compound & system & functional & net Hirshfeld charge on the La atom [e] & Hirshfeld atomic spin population of lanthanum \\
\hline
gaseous LaEt2(OH)⁺ & doublet, rearranged, cation of: diethyl(hydroxo)lanthanum & ωB97X-D3(BJ) & 1.02 & 0.11 \\